Calculated properties

Formula & Space group & Case & Method & V/N [Å3/atom] \\
\hline
GeSi3 & P3m1 & +2.4% biaxial strain in the (0001) plane & GFN1-xTB (tight binding) & 23 \\
trigonal Ga2 Pd2 Sc1 & P-3m1, #164 & - & DFT (PBEsol) & 17 \\